DFT results

## wurtzite ZnO with Na on 8.33% of the cation sites and In on 8.33% of the cation sites, stress-free, one quasi-random Zn40Na4In4O48 cell, single domain
DFT-HSE06 results
remark: the same calculation in r2SCAN+rVV10 missed its lab check
piezoelectric constant d33: 13.6 pm/V
piezoelectric constant d31: -6.1 pm/V
piezoelectric constant d15: -10.8 pm/V
piezoelectric constant d33,f of a clamped film (along c): 7.02 pm/V

## Ni-substituted polar orthorhombic HfO2 with Ni on 3.12% of cation sites and 1.56% of the O sites vacant to compensate it, fully relaxed (zero stress), one Hf31NiO63 SQS realization, single ferroelectric domain, Voigt axes 1 ∥ long lattice vector and 3 ∥ P counted from fluorite
r2SCAN+rVV10 results
remark: not checked against measurements
piezoelectric constant d33: -1.8 pm/V
piezoelectric constant d31: -2.4 pm/V
piezoelectric constant d32: -1.9 pm/V
piezoelectric constant d15: -2.5 pm/V
piezoelectric constant d24: 6.4 pm/V
piezoelectric constant d33,f of a clamped film (along c): -3.18 pm/V

## Pca2_1 ZrO2:Sn with 3.12% Sn on the cation sublattice and 1.56% uncompensated O vacancies on the O sublattice, fully relaxed (zero stress), one Zr31SnO63 SQS realization, single ferroelectric domain, Voigt axes 1 ∥ long lattice vector and 3 ∥ P counted from fluorite
DFT-HSE06 results
remark: not checked against measurements
piezoelectric constant d33: -1.0 pm/V
piezoelectric constant d31: -4.6 pm/V
piezoelectric constant d32: -3.1 pm/V
piezoelectric constant d15: -4.8 pm/V
piezoelectric constant d24: 7.7 pm/V
piezoelectric constant d33,f of a clamped film (along c): -3.14 pm/V

## wurtzite-type Al0.67Sc0.33N with boron substituted on 8.33% of the cation sites, no applied stress, one SQS realization with cell contents Al28Sc16B4N48, uniformly poled (one domain)
DFT-HSE06 results
remark: the same calculation in r2SCAN+rVV10 missed its lab check
piezoelectric constant d33: 20.6 pm/V
piezoelectric constant d31: -7.3 pm/V
piezoelectric constant d15: -2.4 pm/V
piezoelectric constant d33,f of a clamped film (along c): 11.23 pm/V